Computed values

gas-phase ligand exchange NbCp(CO)4 + AlH3 → NbH(CO)4 + AlH2Cp
functional: ωB97X-D3(BJ)
Nb-C distance (reacting bond in the first reactant): 2.38 Å
Nb-C Mayer bond order (reacting bond in the first reactant): 1.92
Hirshfeld charge on the Nb in the first reactant: 0.33 e
Al-H distance (reacting bond in the second reactant): 1.59 Å
Al-H Mayer bond order (reacting bond in the second reactant): 0.95
Hirshfeld charge on the Al in the second reactant: 0.49 e

gas-phase protolysis NbCp(CO)4 + N2H4 → Nb(NH2NH)(CO)4 + CpH
functional: ωB97X-D3(BJ)
Nb-C distance (reacting bond in the first reactant): 2.38 Å
Nb-C Mayer bond order (reacting bond in the first reactant): 1.92
Hirshfeld charge on the Nb in the first reactant: 0.33 e
H-N distance (reacting bond in the second reactant): 1.02 Å
H-N Mayer bond order (reacting bond in the second reactant): 0.99